When a neutral Al vacancy (8-fold site) in Ni3Cu3Al2 [R3m] (32-atom cell) is calculated with r2SCAN, the mean outward relaxation of the nearest neighbours around the defect is -0.272 angstrom and the maximum host-atom displacement is 2.245 angstrom.

When the neutral zinc vacancy (V_Zn) in tetragonal Ti4ZnGe7 [No. 119] (48-atom host supercell) is calculated with r2SCAN, the mean outward relaxation of the nearest neighbours around the defect is -0.048 angstrom and the maximum host-atom displacement is 0.089 angstrom.

We ran PBEsol on a neutral Ge vacancy (next to 6 Fe and 3 Mn) in MnFeGe [P-62m] (27-atom cell) and found that its mean outward relaxation of the nearest neighbours around the defect is -0.202 angstrom and its maximum host-atom displacement is 0.816 angstrom.

When a neutral palladium-on-cobalt antisite defect (Pd_Co) in tetragonal CaCoPdGe2 [No. 119] (25-atom host supercell) is calculated with r2SCAN, the mean outward relaxation of the nearest neighbours around the defect is 0.144 angstrom and the maximum host-atom displacement is 0.149 angstrom.

When the neutral nitrogen vacancy (V_N) in rhombohedral Sc8C3N [No. 166] (48-atom host supercell) is calculated with r2SCAN, the mean outward relaxation of the nearest neighbours around the defect is 0.113 angstrom and the maximum host-atom displacement is 0.114 angstrom.

When a neutral Ga vacancy (site 1 of 6) in InGa6P2As5 [Cm] (28-atom cell) is calculated with r2SCAN, the mean outward relaxation of the nearest neighbours around the defect is -0.161 angstrom and the maximum host-atom displacement is 0.228 angstrom.

When a neutral vacancy (V_Al) (site 1 of 4) in trigonal aluminium [No. 157] (54-atom host supercell) is calculated with PBEsol, the mean outward relaxation of the nearest neighbours around the defect is -0.096 angstrom and the maximum host-atom displacement is 0.195 angstrom.

When a neutral Ca vacancy in CaAuAgIn [F-43m] (32-atom cell) is calculated with r2SCAN, the mean outward relaxation of the nearest neighbours around the defect is -0.554 angstrom and the maximum host-atom displacement is 1.174 angstrom.